Calculations on TlReBr6 [C2/c] with r²SCAN yield a magnetic Curie temperature of 210 K, a mean-field ordering temperature of 270 K, a Curie–Weiss temperature of 270 K and a magnon bandwidth of 113 meV.
With r²SCAN, we obtain for nickel zirconium silicide (Ni2ZrSi) [P6_3/mmc] a magnetic Curie temperature of 20 K, a mean-field ordering temperature of 25 K, a Curie–Weiss temperature of 25 K and a magnon bandwidth of 145 meV.
With r²SCAN+U, we obtain for barium manganese fluoride (BaMnF5) [P2_12_12_1] a magnetic Curie temperature of 12 K, a mean-field ordering temperature of 31 K, a Curie–Weiss temperature of 31 K, a magnon bandwidth of 7.6 meV, a spin wave stiffness parameter D_sw of 5.1 meV Å² and an exchange stiffness parameter of 0.08 pJ/m.
Calculations on La5Pb3Se [P63/mcm] with r²SCAN yield a magnetic Curie temperature of 100 K, a mean-field ordering temperature of 148 K, a Curie–Weiss temperature of 148 K and a magnon bandwidth of 278 meV.
Calculations on Sr2ZnReO6 [P21/c] with r²SCAN yield a magnetic Curie temperature of 56 K, a mean-field ordering temperature of 73 K, a Curie–Weiss temperature of 73 K, a magnon bandwidth of 73 meV, a spin wave stiffness parameter D_sw of 183 meV Å² and an exchange stiffness parameter of 0.59 pJ/m.
Calculations on calcium tin vanadium oxide (Ca2SnVO6) [P2_1/c] with r²SCAN+U yield a magnetic Curie temperature of 10 K, a mean-field ordering temperature of 13 K, a Curie–Weiss temperature of 13 K, a magnon bandwidth of 10 meV, a spin wave stiffness parameter D_sw of 32 meV Å² and an exchange stiffness parameter of 0.11 pJ/m.
With r²SCAN+U, we obtain for CaGaMnO5Sr [C2] a magnetic Curie temperature of 36 K, a mean-field ordering temperature of 88 K, a Curie–Weiss temperature of -88 K and a magnon bandwidth of 11 meV.
Calculations on As6Ba2Cu7O24 [P-1] with r²SCAN+U yield a magnetic Curie temperature of 21 K, a mean-field ordering temperature of 41 K, a Curie–Weiss temperature of -30 K, a magnon bandwidth of 33 meV, a spin wave stiffness parameter D_sw of 159 meV Å² and an exchange stiffness parameter of 0.13 pJ/m.
Calculations on Li2MnO14P4V [P1] with r²SCAN+U yield a magnetic Curie temperature of 17 K, a mean-field ordering temperature of 32 K, a Curie–Weiss temperature of 28 K, a magnon bandwidth of 11 meV, a spin wave stiffness parameter D_sw of 14 meV Å² and an exchange stiffness parameter of 0.13 pJ/m.
With r²SCAN, we obtain for the Y-Ni-Pt compound YNi4Pt [Cmmm] a magnetic Curie temperature of 307 K, a mean-field ordering temperature of 386 K, a Curie–Weiss temperature of 385 K and a magnon bandwidth of 663 meV.
With r²SCAN+rVV10, we obtain for MgCr2S4 (magnesium thiochromite) [P-3m1] a magnetic Curie temperature of 296 K, a mean-field ordering temperature of 495 K, a Curie–Weiss temperature of 495 K, a magnon bandwidth of 124 meV, a spin wave stiffness parameter D_sw of 118 meV Å² and an exchange stiffness parameter of 2.3 pJ/m.
With r²SCAN, we obtain for the V-Cr-Ru compound VCr2Ru [F-43m] a magnetic Curie temperature of 1940 K, a mean-field ordering temperature of 2490 K, a Curie–Weiss temperature of -3510 K and a magnon bandwidth of 957 meV.
Calculations on the La-Ni-Ag compound LaNi4Ag [F-43m] with r²SCAN yield a magnetic Curie temperature of 227 K, a mean-field ordering temperature of 284 K, a Curie–Weiss temperature of 284 K and a magnon bandwidth of 547 meV.
With r²SCAN, we obtain for cubic double perovskite Ba2IrO6Y a magnetic Curie temperature of 256 K, a mean-field ordering temperature of 332 K, a Curie–Weiss temperature of 332 K and a magnon bandwidth of 125 meV.
With r²SCAN, we obtain for D019 Co3Ti a magnetic Curie temperature of 833 K, a mean-field ordering temperature of 1080 K, a Curie–Weiss temperature of 1080 K and a magnon bandwidth of 850 meV.